[ωB97X-D3(BJ)] gas-phase silylation Ti(CH3)2Cp2 + Si2H6 → Ti(SiH3)(CH3)Cp2 + SiH3CH3: r_Ti–Si (new bond in product 1) = 2.49 angstrom, Mayer's bond order for the new titanium-silicon bond in the first-listed product = 0.83, charge on Ti in the first product from Hirshfeld population analysis = 0.23 e, new Si–C bond length in the second product = 1.87 angstrom, Si–C Mayer bond order in the second product (new bond) = 1.10, Hirshfeld charge on Si in the second product = 0.31 e